Simulation summary

r2SCAN+rVV10 predicts that ordered In0.5Ga0.5S (space group Pmn21) has a ΔE_f of -0.7 eV per atom. HSE06 gives GaZn3AgS5 (space group P1) a magnetization M of 0.0 μB per atom. an independent-particle absorption spectrum (r2SCAN, shifted to HSE06's gap) gives LiSrCaMg2ScN4 (space group P21/m) (gap: HSE06, wavelength: 589, thickness: 500) a calculated optical absorption edge minus bandgap of 0.29 eV, a RI at 589 nm of 2.33 and a 589 nm birefringence of 0.104. r2SCAN+U gives Ca2W3O8 (space group Cm) a calculated smallest valence-to-conduction band separation at the same k-point of 1.97 eV. r2SCAN gives the SnZr3B5(0001) surface (space group P-3m1) an E_surf of 0.6 J m-2. G0W0@HSE06 (with r2SCAN's spin-orbit coupling added) gives AlGeAsO6 (space group P42nm) (start: HSE06) a spin-orbit-corrected minimum direct gap from HSE06-based G₀W₀ of 5.35 eV and a smallest vertical gap relative to the band gap E_g, both from HSE06-based G₀W₀ with spin-orbit effects included of 0.00 eV. LDA predicts that Ti2BC (space group C2/m) has a shear modulus G of 168 GPa and an elastic modulus (E) of 402 GPa. HSE06 gives Ga3RbF8 (space group P4/nmm) a calculated smallest valence-to-conduction band separation at the same k-point of 4.76 eV and a calculated SOC-corrected band gap of 4.70 eV. r2SCAN predicts that NaSrZnSiC6 (space group P-3m1) has a ΔE_f of -0.1 eV per atom. r2SCAN+D4 gives NiTeSe (space group Pmn21) a largest site-resolved magnetic moment of 0.98 μ_B, a saturation magnetization of 0.00 T, an unsigned degree of spin polarisation at E_F of 0.00 % and an energetic preference for ferromagnetism over the lowest-lying alternative ordering of -51 meV per magnetic atom. HSE06+D3 predicts that ZnCuSeCl (space group Pmmn) has a magnetization M of 0.0 μB per atom. r2SCAN+U, at 300 K with vibrations predicts that LiNbO3-type NiPbO3 has a r2SCAN+U volume at 300 K including vibrational effects of 11.97 Å3/atom. r2SCAN predicts that In2ZnCuNaTe5 (space group P212121) has a ρ_calc of 5.46 g/cm³, a formation energy with respect to competing phases of 28 meV per atom and an atomisation energy per atom of 2.79 eV per atom. r2SCAN predicts that Sc3GdS6 (space group P21/m) has a volume of 20 Å3/atom. r2SCAN+rVV10 predicts that the (121) surface of Na2LuBiTe4 (space group P2/c) has an E_surf of 0.4 J m-2. DD-r2SCANH with spin-orbit coupling gives Y2CdF8 (space group P21/c) a calculated band gap E_g of 9.8 eV.